When In on Hf's site next to N on O's site in monoclinic HfO2 (P21/c) (charge +1, at a 3-fold site of O, C1 symmetry, local vibrational mode: the only one, mainly a stretch of O-N) is calculated with r²SCAN (remark: its lab check passed, but had no case like this), the Δω_harm (¹⁴N → ¹⁵N at the defect N) is -17.8 cm-1 and the Δω_harm (¹⁶O → ¹⁸O at an O site 1.41 Å from the defect N) is -23.2 cm-1.
We ran HSE06 on r2SCAN geometries on InAs (F-43m) with Mg replacing 3.12% of the In atoms (5.6×10²⁰ cm⁻³) (periodically repeated neutral impurity, at the pure host's r2SCAN+rVV10 lattice constants, SOC not included) (remark: this method missed its lab check) and found that its theoretical ΔEg on doping (host-like band edges) is 0.054 eV.
We ran ωB97M-V//ωB97X-D3(BJ) on the gas-phase dissociation ZrCl3(OtBu) → ZrCl2(OtBu) + Cl (remark: not checked against measurements) and found that its 0 K bond dissociation energy is 5.00 eV.
We ran r²SCAN on Mn substituting for Rh at the Σ5 (310)[001] symmetric tilt grain boundary in CsCl-type RhAl (substituting on the most compressed Rh site, one solute atom per 0.84 nm²) (remark: not checked against measurements) and found that its ΔE_seg from a substitutional site in bulk RhAl (negative = attractive) is 0.13 eV.
We ran HSE06 on r2SCAN geometries on a Ga atom (bonded to 5 O; 3.70 Å from the defect) at an O vacancy holding one H (charge +1; as H on metal; the missing O was bonded to 3 Ga; nearest metals Ga at 1.7 Å, Ga at 2.0 Å, Ga at 2.0 Å, Ga at 2.9 Å and Ga at 3.1 Å) in Ga₂O₃ in the amorphous phase (remark: such values missed their lab check; a learned potential made the glass; the sign means little, as η is near 1) and found that its ⁷¹Ga quadrupole coupling constant (C_Q) is -16.9 MHz.
When polar orthorhombic (Pca21) ZrO2 with Ba on 3.12% of the cation sites and compensating vacancies on 1.56% of the O sites (clamped to the polar phase's (111) plane at +1% biaxial strain, in its own lowest orientation, one quasi-random Zr31BaO63 cell) is calculated with r2SCAN+rVV10, the unit-cell volume per cation site is 34.59 Å^3 and the average in-plane stress (positive = tensile, negative = compressive) is 3.0 GPa.
We ran r²SCAN on Zn_Ga at the As core of the 90° Shockley partial dislocation in cubic GaAs (F4̄3m) (Burgers vector 1/6⟨112⟩, line along ⟨110⟩, glide plane (111), core structure: glide set, with the double-period reconstruction, one defect per 16.0 Å of line) (remark: this method missed its lab check in Si; includes the potential of a charged line, which depends on the cell) and found that its binding energy to the dislocation in charge state -1 (positive = attractive) is 0.54 eV.
We ran ωB97X-D3(BJ) on gaseous Rh(acac)(C2H4)⁺ (doublet, cation of: (acetylacetonato)(ethylene)rhodium) and found that its Hirshfeld charge on Rh is 0.69 e, its net Hirshfeld charge on the acetylacetonato ligand is 0.11 e, its Hirshfeld charge on the C2H4 ligand is 0.20 e, its net Hirshfeld spin population at the Rh site is 0.96, its Hirshfeld spin population on the acetylacetonato ligand is 0.03 and its Hirshfeld spin population on the ethylene ligand is 0.01.
When the prereaction complex for the ligand exchange Al(CH₃)₂Cl(g) + AlI₃(g) → Al(CH₃)₂I(g) + AlClI₂(g) (singlet spin state) is calculated with ωB97X-D3(BJ), the Al–Cl separation for the bond that undergoes scission in the reaction is 2.11 Å, the Al-Cl Mayer bond order (bond broken by the reaction) is 1.19, the Al–I separation for the bond that undergoes scission in the reaction is 2.59 Å, the Al-I Mayer bond order (bond broken by the reaction) is 0.75, the Al–I distance (bond formed in the reaction) is 2.62 Å and the Al-I Mayer bond order (bond formed by the reaction) is 0.65.
We ran rev-vdW-DF2 on Cu in place of one Mo atom 4.6 Å below the Mo(100) surface and found that its height of Cu relative to the top atomic plane of the clean surface is -4.62 Å, its off-centre displacement of the copper atom is 0.02 Å, its shortest d(Cu–Mo) is 2.73 Å, its QTAIM charge of Cu is -0.35 e and its greatest distance moved by a host atom is 0.09 Å.
We ran r2SCAN+rVV10 on the reaction Hf* + 4 F* + SiI4(g) → Hf vacancy + HfF3I(g) + SiFI3(g) at a top Hf atom (originally bonded to 6 F) on glassy HfF₄ (surface area of 1.39 nm² per cell) (remark: this method missed its lab check on which materials etch; one site of one small amorphous model) and found that its overall energy of reaction per atom etched is 2.74 eV.
We ran r²SCAN on substitutional indium on an tantalum site in a-Ta₅₀Si₂₀N₃₀ (arithmetic mean over sites) (remark: not checked against measurements; a learned potential made the glass; some hops end in hardly any well; sites were chosen for an easy hop of the host's atom) and found that its hopping barrier to a neighbouring vacant Ta site is 0.68 eV and its ΔQ relative to Ta self-diffusion (ΔEm − Eb, vacancy mechanism, Eb > 0 for attraction) is -1.64 eV.
We ran PBEsol on r2SCAN+rVV10 geometries on BaSnO₃ (perovskite) ((001)-oriented film under -3% biaxial strain, space group I4/mcm, pseudocubic setting with a ≤ b) (remark: this method missed its lab check) and found that its clamped-ion permittivity ε∞,a is 4.73, its high-frequency relative permittivity ε∞ in the b direction is 4.73 and its ε∞ along c is 4.84.
When an O atom (of a hydroxyl; neighbours Ga at 1.93 Å (which has 4 O), Zn at 2.00 Å (4 O), Ga at 2.29 Å (5 O); H at 0.968 Å; 0.97 Å from the defect) at interstitial H (charge +1; as a hydroxyl; nearest metals Ga at 2.5 Å, Zn at 2.5 Å, Ga at 2.7 Å, Ga at 3.4 Å and In at 3.4 Å) in a-InGaZnO₄ obtained at a quenching rate of 270 K ps⁻¹ is calculated with HSE06 on r2SCAN geometries (remark: such values missed their lab check; a learned potential made the glass), the ¹⁷O quadrupole coupling constant (C_Q) is -6.60 MHz and the EFG asymmetry parameter η is 0.44.
We ran r2SCAN+rVV10 on AlMe3 adsorbed on β-Si3N4(0001) with 6.0 OH and 6.0 NH per nm² (coverage 0.67 per nm², intact) (remark: the surface is metastable, as it has a lower form) and found that its shortest bond from adsorbate Al to surface O is 1.97 Å and its largest change in aluminum-carbon bond length on adsorption is 0.031 Å.
We ran r2SCAN+rVV10 on a rearranged configuration of F-bearing a-Al₂O₃ after F-for-O substitution (5.4 O nm⁻², 2 F per O) (surface area of 1.11 nm² per cell) (remark: a rebuilt layer, which a real surface needn't reach; from a provisional projection; one patch of a glass that a learned potential made) and found that its initial average ICOHP of the back bonds to fluorine and oxygen left intact by the modification, for surface aluminum that binds 1 of the introduced fluorine atoms is -5.96 eV and its ICOHP averaged over the intact back bonds from surface Al carrying 1 added F to its F and O neighbors, after modification is -5.75 eV.
We ran PBEsol on InP (F-43m) (in shear on (111) along [-1-12], other stresses relaxed) (remark: the same calculation in r2SCAN missed its lab check; in r2SCAN an instability sets in before the peak) and found that its theoretical strength in shear τth (first local maximum of the Cauchy stress) is 7.88 GPa.
We ran vdW-DF2 on an otherwise bare NiAl(110) slab with adsorbed InMe3 (coverage 1.08 per nm², reacted: split into InC2H6 (on Al and Ni) and CH3 (on Al and Ni), 1 In-C bond opened) (remark: the same calculation in r2SCAN+rVV10 missed its lab check) and found that its energy change on reactive adsorption of the gas-phase molecule (negative if exothermic) is -1.05 eV.
We ran RPBE on rescaled r2SCAN geometries on the bound vacancy–hydrogen pair in cubic Au (Fm3̄m) (remark: not checked against measurements) and found that its log₁₀ cv for 50% H trapping at 100 °C (cv in vacancies per host atom) is -4.4, its log₁₀ cv for 50% H trapping at 400 °C (cv in vacancies per host atom) is -2.4 and its log₁₀ cv for 50% H trapping at 800 °C (cv in vacancies per host atom) is -1.5.
When CH₃CH(CH₂)OH on Rh(111) is calculated with rev-vdW-DF2, the shortest C–Rh bond length between adsorbate and surface is 2.10 Å, the shortest O–Rh bond length between adsorbate and surface is 2.20 Å, the longest C–C bond in the adsorbed species is 1.52 Å and the intramolecular C–O bond length of the adsorbed species is 1.47 Å.
We ran LC-ωPBE-D3(BJ)/SMD//B3LYP-D4 on the aqueous cleavage of the Si-O bond of SiF-O at a corner of the cube Si8O12, whose other corners bear H (a cluster model of SiO2) by H3PO4 (associative pathway, 3 additional explicit waters, etchant concentration 1 mol/L) (remark: this method missed its lab check) and found that its Gibbs free energy of the reactant complex relative to the separated reactants at 25 °C is 22.7 kJ/mol, its ΔG_TS1 relative to the sum of the isolated reactants (Si–O bond making, T = 25 °C) is 55.3 kJ/mol, its ΔG(separated reactants → intermediate adduct) at 25 °C is 22.7 kJ/mol, its free-energy change from the separated reactants to the second transition state (Si–O bond scission accompanied by hydrogen transfer) at 25 °C is 69.2 kJ/mol and its G(product complex) − G(separated reactants) at 25 °C is 18.8 kJ/mol.
We ran rev-vdW-DF2 on NH₂N on Ir(111) and found that its shortest N–Ir bond length between adsorbate and surface is 2.02 Å, its adsorbate N–N bond length is 1.37 Å and its intramolecular N–H bond length of the adsorbed species is 1.02 Å.
When glide on (101̄0) with slip vector 1/3[1̄21̄0] in hexagonal Hf (P6₃/mmc) (εxx = εyy = +2%, with x and y in the plane) is calculated with r²SCAN, the magnitude of the slip displacement vector is 3.262 Å.
We ran ωB97M(2)//PBE0-D3(BJ) on the gas-phase reaction CuEt → Cu + Et and found that its bond-breaking enthalpy at 298 K is 227.8 kJ/mol.
When a free-standing 0.56 nm diameter [10-10] nanowire of Co (P63/mmc) (10 atoms per repeat, 300 K, current along the wire) is calculated with PBEsol (remark: not checked against measurements; a lower magnetic state may have been missed), the Sharvin conductance is 3.81 G₀, the Sharvin conductance per unit area is 1.21 ×10¹⁵ S/m², the ratio of ballistic conductance per cross-sectional area to that of the bulk is 1.12, the electrical conductivity normalized to the bulk value for the same constant relaxation time is 1.28 and the majority-spin fraction of the ballistic conductance is 54 %.
When the gas-phase ion-pair formation e⁻ + TaFCl2 → TaFCl⁺ + Cl⁻ + e⁻ is calculated with r2SCAN-D4//ωB97X-D3(BJ) (remark: not checked against measurements; a ground state's spin is unsure), the Eth (thermochemical, 0 K) is 9.23 eV.
When bis(cyclopentadienyl)dimethylhafnium adsorbed on model SiOCH: methylated a-SiO₂, 2.8 Si-CH₃ nm⁻², 1.4 OH nm⁻² (A = 1.45 nm² per cell) is calculated with r2SCAN+rVV10 (remark: not checked against measurements; one patch of a glass that a learned potential made; the slab may have a lower form), the adsorption energy for molecular (undissociated) adsorption, negative if favourable is -0.75 eV.
We ran rev-vdW-DF2 on the band of the antisymmetric N-C stretch of CH3 bonded to N (mixed with the rock of CH3 bonded to N; 2 modes per cell) at the reacting site after the step Si-H* + HfCp(NMe2)3 → Si-Hf(C5H5)(NMe2)2* + HNMe2 on H-terminated Si(100)-(2×1) (one H per dimer atom) (in-plane cell area of 1.2 nm²) (remark: the product may have lower forms) and found that its avg. bond length (stretching bonds) is 1.453 Å.
When CH₂C(O)CHN(CH₂)CH₂O* → CH₂N(CH₂)CHC(CH₂)O* + O* on Cu(111) is calculated with harmonic transition-state theory on r2SCAN+rVV10//rev-vdW-DF2 (remark: the same calculation in rev-vdW-DF2 missed its lab check on barriers), the lg(k_fwd/s⁻¹) at 200 °C is 5.8, the lg(k_fwd/s⁻¹) at 300 °C is 7.0, the lg(k_fwd/s⁻¹) at 400 °C is 7.8 and the lg(k_rev/s⁻¹) at 300 °C, site-normalised, unit coverages is 10.3.
When a shorted capacitor of polar (Pca21) ZrO2 (001) between Zr(0001) electrodes (8 cation planes thick, hcp Zr strained to fit the film, abrupt single-domain model, polarization counted from cubic fluorite) is calculated with HSE06 band edges on the r2SCAN+rVV10 line-up (remark: this method missed its lab check; the electrode is strained by up to 6.2%; an electrode reconstructed), the electron Schottky barrier height with polarization pointing away from the interface is 0.98 eV, the Schottky barrier for electrons ΦBn (P toward the contact) is 1.16 eV, the Schottky barrier for holes ΦBp (P away from the contact) is 4.52 eV and the hole barrier Φh at the interface with positive bound polarization charge is 4.35 eV.
We ran r2SCAN ΔSCF on an O atom (neighbours Zn at 1.90 Å (which has 4 O), Zn at 1.96 Å (4 O), In at 2.18 Å (5 O), In at 2.44 Å (6 O); 1.56 Å from the defect) at an O vacancy (charge +2; the missing O was bonded to 3 In and 2 Zn; nearest metals In at 2.0 Å, In at 2.4 Å, Zn at 2.5 Å, Zn at 2.7 Å and In at 2.7 Å) in amorphous In-Zn-O with In:Zn = 1:1 (remark: not checked against measurements; a learned potential made the glass; without the cell's charged background, about 0.2 eV higher per unit of positive charge) and found that its O 1s BE shift vs. mean O BE of the defect-free film is 0.18 eV.
We ran PBE0-D3(BJ)//ωB97X-D3(BJ) on the gas-phase dissociation NbOBr2 → NbBr2 + O (remark: not checked against measurements) and found that its 0 K bond dissociation energy is 7.13 eV.